Computed values

Crystal	System	Method	Remark	Result
adlayer of MoCp on Mo/Si-terminated tetragonal MoSi2(110)	slab area 1.61 × 10⁻¹⁴ cm² per cell	optB88-vdW//rev-vdW-DF2	not checked against measurements; at best metastable in rev-vdW-DF2; a forced packing, past saturation; lies above a mixture of thinner and denser layers in rev-vdW-DF2	adsorbate formation energy averaged over the layer, 5.0 nm⁻², with chemical potentials set by Mo(s), CH4(g) and H2(g) 5.67 eV
adlayer of RuCp on Ru(10-11)	slab area 1.59 × 10⁻¹⁴ cm² per cell	RPBE//rev-vdW-DF2	not checked against measurements	adsorbate formation energy averaged over the layer, 4.4 nm⁻², with chemical potentials set by Ru(s), CH4(g) and H2(g) 6.81 eV
layer of O adatoms on the Si-terminated C49-TiSi2(021) surface (a < c < b setting)	slab area 1.36 × 10⁻¹⁴ cm² per cell	RPBE//rev-vdW-DF2	not checked against measurements; the surface itself rearranges; lies above a mixture of thinner and denser layers in rev-vdW-DF2; may be far too high, as forms that rebuild the surface were set aside	mean formation energy per adsorbate at 13.3 per nm², against O2(g) -3.18 eV
an adlayer of atomic Rh on Rh(111)	1.01 nm² cell	r²SCAN+rVV10//rev-vdW-DF2	not checked against measurements; lies above a mixture of thinner and denser layers in rev-vdW-DF2; the slab's lower magnetic state isn't used	average formation energy per adsorbate with respect to solid Rh, 4.0 adsorbates/nm² 1.01 eV; average formation energy per adsorbate with respect to solid Rh, 6.0 adsorbates/nm² 0.79 eV; average formation energy per adsorbate with respect to solid Rh, 7.9 adsorbates/nm² 0.56 eV; average formation energy per adsorbate with respect to solid Rh, 9.9 adsorbates/nm² 0.46 eV; average formation energy per adsorbate with respect to solid Rh, 11.9 adsorbates/nm² 0.30 eV; average formation energy per adsorbate with respect to solid Rh, 13.9 adsorbates/nm² 0.17 eV
an adlayer of CH3C on Mo(321)	1.11 nm² cell	r²SCAN+rVV10//rev-vdW-DF2	at best metastable in rev-vdW-DF2	average formation energy per adsorbate at a coverage of 12.6 nm⁻², relative to gas-phase CH4 and H2 2.05 eV
acetylacetonate (acac) adlayer on Co/Si-terminated CoSi2(110)	1.21 nm² cell, acac: acetylacetonate	optB88-vdW//rev-vdW-DF2	not checked against measurements; the surface itself rearranges	adsorbate formation energy, averaged over all adsorbates at 4.1/nm², with respect to CH4(g), H2O(g) and H2(g) 4.39 eV
atomic H adlayer on Si-terminated tetragonal WSi2(112)	slab area 1.24 × 10⁻¹⁴ cm² per cell	RPBE//rev-vdW-DF2	not checked against measurements; the surface itself rearranges; may be far too high, as forms that rebuild the surface were set aside	mean formation energy per adsorbate at 23.3 per nm², against H2(g) 0.07 eV
adlayer of Cp on Al-terminated θ-CuAl2(001)	slab area 1.83 × 10⁻¹⁴ cm² per cell	RPBE//rev-vdW-DF2	not checked against measurements	average formation energy per adsorbate at a coverage of 0.5 nm⁻², relative to gas-phase CH4 and H2 6.25 eV; average formation energy per adsorbate at a coverage of 1.1 nm⁻², relative to gas-phase CH4 and H2 6.44 eV; average formation energy per adsorbate at a coverage of 1.6 nm⁻², relative to gas-phase CH4 and H2 6.45 eV; average formation energy per adsorbate at a coverage of 2.2 nm⁻², relative to gas-phase CH4 and H2 6.42 eV; average formation energy per adsorbate at a coverage of 2.7 nm⁻², relative to gas-phase CH4 and H2 6.48 eV; average formation energy per adsorbate at a coverage of 3.8 nm⁻², relative to gas-phase CH4 and H2 6.94 eV